Computed values

We ran r2SCAN+rVV10 on an SnS-type monolayer of SnGeSe2 (Ge and Se above, Sn and Se below) (in a form that is relaxed from a start with the two planes slid opposite ways, and the metals close together between the chalcogens, on the polar form's lattice) (remark: not checked against measurements) and found that its energy relative to the polar form is 12.07 meV per 4-atom cell. We ran DFT (r2SCAN) on Ag segregated to the (21-31) twin boundary of hcp Ru (solute swapped for a Ru atom 2.2 Å from the plane of the boundary, one per 0.93 nm² of boundary area) (remark: this method missed its lab check) and found that its segregation energy from a substitutional site in bulk Ru (negative if bound) is -0.61 eV. When tantalum at an interstitial site in 4H-SiC (4H phase, 1 × 10^20 cm^-3 of defects with charge +3, ignoring phonon scattering by free carriers) is calculated with r2SCAN + T-matrix and Boltzmann transport (remark: this method missed its lab check on dopants that give free carriers; the defect's scattering is probably a little low), the mean phonon-defect scattering rate from the force-constant change alone (2 THz) is 0.37 ns⁻¹, the mean phonon-defect scattering rate from the force-constant change alone (3 THz) is 2.3 ns⁻¹, the mean phonon-defect scattering rate from the force-constant change alone (4 THz) is 9.8 ns⁻¹, the mean phonon-defect scattering rate from the force-constant change alone (6 THz) is 130 ns⁻¹, the mean phonon-defect scattering rate from the force-constant change alone (8 THz) is 170 ns⁻¹ and the mean phonon-defect scattering rate from the force-constant change alone (12 THz) is 210 ns⁻¹. When a niobium-for-silicon substitution in beta-Si$_{3}$N$_{4}$ (charge 0, spin 1/2, about Cs symmetry, nucleus: Si with 4 N at 1.73 to 1.75 Å, 4.58 Å from the atom with the most spin) is calculated with PBEsol on HSE06 geometries, the net spin on the atom (in its Voronoi cell) is 0.005 electrons. When the vacancy-lanthanum pair (V$_\text{F}$–La$_\text{Ca}$) in fluorite CaF$_{2}$ (energetically preferred configuration in each charge state) is calculated with DFT (r2SCAN) (remark: the supercell may bias an open shell's anisotropy; not checked against measurements), the slope of the formation energy with tensile biaxial strain in the (001) plane (charge -1, Fermi level at the valence band top, minimum over orientations) is -151 meV/%, the slope of the formation energy with tensile biaxial strain in the (001) plane (charge -1, Fermi level at the valence band top, maximum over orientations) is -141 meV/%, the slope of the formation energy with tensile strain under uniaxial stress along [110] (charge -1, Fermi level at the valence band top, minimum over orientations) is -40 meV/% and the slope of the formation energy with tensile strain under uniaxial stress along [110] (charge -1, Fermi level at the valence band top, maximum over orientations) is -38 meV/%. We ran PBEsol on HSE06 geometries on the zirconium-titanium pair (Zr$_\text{Hf}$–Ti$_\text{Hf}$) in monoclinic HfO$_{2}$ (charge -1, spin 1/2, about C1 symmetry, nucleus: Hf with 7 O at 2.05 to 2.25 Å, 3.41 Å from the atom with the most spin) (remark: hardly checked against measurements for such a metal; the isotropic part lacks core polarization) and found that its isotropic ¹⁷⁷Hf hyperfine coupling a is 9.54 MHz and its axial ¹⁷⁷Hf hyperfine coupling b (A∥ = a + 2b) is 0.19 MHz. When the etch reaction 1/2 Ga2O3(s) + 3 HCl(g) + en(g) → GaCl3(en)(g) + 1.5 H2O(g) (en = ethylenediamine) of Ga$_{2}$O$_{3}$ bulk [C2/m] is calculated with HSE06-D3(BJ)//r2SCAN+rVV10 (remark: only r2SCAN+rVV10 has a lab check's verdict), the overall reaction energy per atom removed is -1.73 eV. We ran HISS on C on N's site in BN [F-43m] (net spin 0 μB at charge +1 and 1 μB at charge 0) (remark: this method missed its lab check) and found that its transition level above valence band (+1/0) is 0.65 eV and its transition level below conduction band (+1/0) is 6.00 eV. We ran HSE06-D3(BJ)//r2SCAN+rVV10 with a ωB97M-V cluster correction on the etch step (*Si)Ge(OH)3 + H(g) → *Si• + GeH(OH)3(g) (H• breaking the last Ge-Si back bond, from the Ge side) on Si(111) surface with each topmost Si atom bonded to one H atom (cell area 1.15 nm²) (remark: not checked against measurements) and found that its reaction energy (from the separated reactants to the separated products) is -0.59 eV, its reaction energy (from the separated reactants to the adsorbed products, before desorption) is -0.94 eV and its desorption energy of the gaseous product is 0.35 eV. We ran r2SCAN+rVV10 on a lone Ge ad-atom directly on GaN(10-10), with no layer in between (remark: this method missed its lab check on barriers; a lower site may have been missed; the adatom is metastable, as it's lower once it enters or rearranges the surface; relaxed in another spin state, of nearly the same energy; the program warned about an electronic state; assumes that the spin changes freely along the path) and found that its hopping diffusion barrier in the second easiest direction is 1.622 eV. When Si$_{2}$H$_{6}$* → SiH$_{3}$SiH$_{2}$* + H* on Co/Si-terminated CoSi(100) with 1.9 EtCp/nm² preadsorbed (supercell area of 1.56 nm²) is calculated with rev-vdW-DF2 (remark: this method missed its lab check on clean surfaces' barriers; it may split as it lands), the activation barrier from the adsorbed reactant is 0.26 eV. We ran DFT (PBEsol) on the band of the Hf-O stretch of O bonded to Hf and Zn (mixed with the motion of the slab's own bonds; one mode per cell) at the reacting site after the step Hf-O-H* + ZnEt2 → Hf-O-ZnEt* + C2H6 (earlier: HfCl4 binds at O-H and loses Cl as HCl, then H2O replaces the grafted group's Cl with OH, releasing HCl (three times)) on α-cristobalite SiO2(101) with 4.9 single silanols per nm² (1.6 nm² cell) (remark: such values missed their lab check in r2SCAN+rVV10; another conformer than in r2SCAN+rVV10; the product may have lower forms; less sure, as it couples to atoms that were held) and found that its harmonic wavenumber is 655 cm-1.